Compound, Space group, Case, Method, Result
Na4CuAgSb2, C2/m, "temperature: 300, doping: 18", r2SCAN, "conductivity effective mass mc* at an electron concentration of 10¹⁸ cm⁻³ and 300 K 0.35 m0; Fermi surface complexity factor at an electron concentration of 10¹⁸ cm⁻³ and 300 K 1.2; maximum n-type power factor along the best axis at room temperature (τ = 10 fs) 11.3 μW/(cm K²); hole conductivity effective mass at p = 10¹⁸ cm⁻³ and 300 K 0.55 m0; p-type Fermi surface complexity factor Nv*K* (10¹⁸ cm⁻³, 300 K) 1.3; maximum p-type power factor along the best axis at room temperature (τ = 10 fs) 28.9 μW/(cm K²)"
intermetallic SrCaSn, Pnma, "temperature: 300, doping: 18", r²SCAN with spin-orbit coupling, conductivity effective mass mc* at an electron concentration of 10¹⁸ cm⁻³ and 300 K 0.26 m0; maximum n-type power factor at room temperature (τ = 10 fs) 3.5 μW/(cm K²); maximum n-type power factor along the best axis at room temperature (τ = 10 fs) 9.5 μW/(cm K²); hole conductivity effective mass at p = 10¹⁸ cm⁻³ and 300 K 0.58 m0; maximum p-type power factor at room temperature (τ = 10 fs) 5.3 μW/(cm K²); maximum p-type power factor along the best axis at room temperature (τ = 10 fs) 11.8 μW/(cm K²)